Compound  Symmetry  System  Theory  Remark  Result
HfO2/nitrided SiO2 on Si(001)  -  O atom (bonded to 2 Si at 1.66 Å with an angle of 138°; 1.7 Å from the defect's centre; 0.1 Å into the Si from the Si/SiO2 interface at the channel's lower face) at a Si dangling bond (backed by two Si and one O) (charge 0; spin moment 1 μB; 0.4 Å into the Si from the Si/SiO2 interface at the channel's lower face) in a stack  r2SCAN ΔSCF on HSE06 geometries  atoms' shifts narrowly missed their lab check; one small model of the interface; the mean of any spin-split line; includes this model's interface dipole  core-level O 1s binding-energy shift (relative to the mean line inside the amorphous SiO2 on the channel's upper face without the defect) -0.95 eV
a-Al₂O₃/a-In₃GaZn₂O₈ stack  -  Ga atom (bonded to 5 O at 1.88 to 2.06 Å; 4.1 Å into the amorphous In3GaZn2O8 from the interface) in a stack  PBEsol ΔSCF on HSE06 geometries  atoms' shifts narrowly missed their lab check; one small model of the interface  core-level Ga 2p binding-energy shift (relative to the mean line inside the amorphous In3GaZn2O8) -0.10 eV; initial-state part of the Ga 2p shift (relative to the mean line inside the amorphous In3GaZn2O8) -0.12 eV; final-state (screening) part of the Ga 2p shift (relative to the mean line inside the amorphous In3GaZn2O8) 0.02 eV
zinc-blende GaP  F-43m  interstitial Si  r²SCAN  the guest may have taken a host atom's site; this charge state isn't settled  distance from the Si atom to its nearest neighbour, P (charge +3) 2.27 Å
gaseous TiI2⁺  -  cation of: titanium diiodide  ωB97M-V//ωB97X-D3(BJ)  -  ground-state spin multiplicity 2
gaseous SiClBr2I  -  name: dibromochloroiodosilane  r2SCAN-D4//ωB97X-D3(BJ)  -  adiabatic ionization energy 9.54 eV
rutile TiO2 with 1 Ba for Ti and 2 Ta for Ti in 16 formula units  -  lowest arrangement found, stress-free, space group P1, the ideal rutile cell's axes a ≤ b  r2SCAN+rVV10  not checked against measurements; the rutile cell is partly reconstructed; the rutile cell can't hold a distortion that may lower it; undoped rutile TiO2 comes out much too soft; includes local shifts around the defects  mean polar displacement of Ti along a 0.098 Å; mean polar displacement of Ti along b 0.080 Å; mean polar displacement of Ti along c 0.039 Å
amorphous TiO₂ with 4.1 OH per 100 Å² of surface  -  reaction [C4H9O3P]H* + MoO2Cl2 → [C4H9O3P]MoO2Cl* + HCl at a full inhibitor layer of butylphosphonic acid (bound by BuPO3H2 + OH* → PC4H10O3* + H2O; 3.4 per nm²), A = 1.46 nm² per cell  rev-vdW-DF2//r2SCAN+rVV10  not checked against measurements; a chelated product may be lower; one patch of a glass that a learned potential made; the separated products may be too high  reaction energy (from the separated reactants to the separated products) 0.39 eV
HfSi  Pnma  0.2 at.% excess Si  PBEsol + dilute-defect thermodynamics  the same calculation in r2SCAN missed its lab check on diffusion in compounds; a lower path may exist  effective activation energy at 300 °C of diffusion by the Hf vacancy, formation plus migration (along a) 4.92 eV; effective activation energy at 300 °C of diffusion by the Si antisite-vacancy pair, formation plus migration (along a) 4.55 eV; effective activation energy at 300 °C of diffusion by the divacancy, formation plus migration (along a) 6.17 eV; effective activation energy at 300 °C of diffusion by the Hf interstitial, formation plus migration (along a) 10.99 eV